First-principles data

We ran PBEsol + Boltzmann transport with a constant mean free path on L10 TiGa [P4/mmm] (geometry optimized at the r²SCAN level) (remark: the same calculation in r2SCAN missed its lab check) and found that its 295 K ordinary Hall coeff. (low field, B along a, − for electrons, + for holes) is -0.009 ×10⁻¹⁰ m³/C, its low-field ordinary RH (295 K, H ∥ c) is -0.281 ×10⁻¹⁰ m³/C and its direction-averaged ordinary low-field Hall coefficient RH at 295 K (negative for electrons) is -0.100 ×10⁻¹⁰ m³/C.
We ran r²SCAN+SOC + Boltzmann transport with a constant relaxation time on LaRhGe3 [I4mm] (geometry optimized at the r²SCAN level) (remark: the same calculation in r2SCAN missed its lab check on Hall coefficients for a constant mean free path) and found that its 295 K ordinary Hall coeff. (low field, B along a, − for electrons, + for holes) is 2.40 ×10⁻¹⁰ m³/C, its low-field ordinary RH (295 K, H ∥ c) is 4.64 ×10⁻¹⁰ m³/C and its direction-averaged ordinary low-field Hall coefficient RH at 295 K (negative for electrons) is 3.15 ×10⁻¹⁰ m³/C.
When HfBe5 [P6/mmm] (geometry optimized at the r²SCAN level) is calculated with LAK + Boltzmann transport with a constant mean free path (remark: the same calculation in r2SCAN missed its lab check), the 295 K ordinary Hall coeff. (low field, B along a, − for electrons, + for holes) is 4.26 ×10⁻¹⁰ m³/C, the low-field ordinary RH (295 K, H ∥ c) is 5.18 ×10⁻¹⁰ m³/C and the direction-averaged ordinary low-field Hall coefficient RH at 295 K (negative for electrons) is 4.57 ×10⁻¹⁰ m³/C.
When thallium (Tl) [Im-3m] (geometry optimized at the r²SCAN level) is calculated with HSE06 + Boltzmann transport with a constant mean free path (remark: the same calculation in r2SCAN missed its lab check; the lattice has imaginary phonons at 295 K in one or more functionals), the normal Hall coefficient at 295 K (low field, negative for n-type conduction) is -0.567 ×10⁻¹⁰ m³/C.
We ran PBEsol + Boltzmann transport with a constant relaxation time on half-Heusler MgNiSb [F-43m] (r2SCAN structure) (remark: the same calculation in r2SCAN missed its lab check on Hall coefficients for a constant mean free path) and found that its normal Hall coefficient at 295 K (low field, negative for n-type conduction) is 1.63 ×10⁻¹⁰ m³/C.
When Zr5ZnSb3 [P63/mcm] (r2SCAN structure) is calculated with r²SCAN + Boltzmann transport with a constant mean free path (remark: this method missed its lab check; the bands' parts of the mean Hall coefficient nearly cancel, so unequal scattering could change even its sign), the 295 K ordinary Hall coeff. (low field, B along a, − for electrons, + for holes) is 7.16 ×10⁻¹⁰ m³/C, the low-field ordinary RH (295 K, H ∥ c) is -21.8 ×10⁻¹⁰ m³/C and the direction-averaged ordinary low-field Hall coefficient RH at 295 K (negative for electrons) is -2.49 ×10⁻¹⁰ m³/C.
We ran r²SCAN + Boltzmann transport with a constant relaxation time on Ni12P5 [I4/m] (geometry optimized at the r²SCAN level) (remark: this method missed its lab check on Hall coefficients for a constant mean free path) and found that its 295 K ordinary Hall coeff. (low field, B along a, − for electrons, + for holes) is 4.42 ×10⁻¹⁰ m³/C, its low-field ordinary RH (295 K, H ∥ c) is -0.042 ×10⁻¹⁰ m³/C and its direction-averaged ordinary low-field Hall coefficient RH at 295 K (negative for electrons) is 2.94 ×10⁻¹⁰ m³/C.
We ran PBEsol + Boltzmann transport with a constant mean free path on Nb3Ir [Pm-3n] (r2SCAN structure) (remark: the same calculation in r2SCAN missed its lab check; the mean Hall coefficient's sign depends on the scattering that is assumed) and found that its normal Hall coefficient at 295 K (low field, negative for n-type conduction) is -1.17 ×10⁻¹⁰ m³/C.